anti-CdCl2-type Cs₂O, (112̄0) facet, slab thickness = 8.3 Å by HSE06@PBE -> ionization energy 3.18 eV